| crystal | symmetry | case | method | surface energy per unit area [J m-2] |
|---|---|---|---|---|
| orthorhombic Zr2MgN3(001) surface | Pnma, no. 62 | 9.5 Å thick film | DFT (PBEsol) | 2.57 |
| orthorhombic cesium tribromide(010) surface | Pnma, no. 62 | 16.4 Å thick film | SevenNet-0 (machine-learned potential) | 0.04 |
| monoclinic strontium carbonate(010) surface | P21/m, no. 11 | 10.1 Å thick film | SevenNet-l3i5 (machine-learned potential) | 0.66 |
| HgBiAs | R3m | (11-20) surface, 10.0 Å film | DFT (PBEsol) | 0.35 |